DFT results

Q: What does GGA-PBE give for Si5Ge3Sn2 (R3m)?
A: The formation energy from the elements is 0.11 eV atom⁻¹.